| formula | symmetry | case | theory | result |
|---|---|---|---|---|
| AuCuSn8 | C222 | -3.6% biaxial strain in the (100) plane | DFT-PBE | length of lattice vector a 6.853 Å; b 11.30 Å; unit-cell parameter c 6.297 Å; mass per unit volume 8.241 g cm⁻³; avg. NN distance r_NN 2.793 Å; smallest first-neighbour distance of copper 2.741 Å |
| Cl6KLiPb2 | P4/mmm, No. 123 | - | DFT-PBE | harmonic mean of the directional hole effective masses 0.213 mₑ |